Calculated properties

Calculations on monoclinic C13H8Br3CuN2O in Pc, no. 7 with HSE06 yield a calculated VBM–CBM gap of 2.62 eV.

With r2SCAN+rVV10, we obtain for monoclinic Tb6Br7 in C2/m, no. 12 a maximum atomic-sphere spin moment excluding 4f moments of 0.28 μ_B.

With r2SCAN, we obtain for rhombohedral LaB2C in R-3m, no. 166 an average QTAIM charge of La of 1.64 e, an average QTAIM charge of B of 0.38 e and an average QTAIM charge of C of -2.40 e.

Calculations on monoclinic CaAsO2Br in P21/m, no. 11 with HSE06 yield a calculated smallest direct band-gap energy Eg,dir of 5.11 eV and a calculated Eg (with SOC) of 4.52 eV.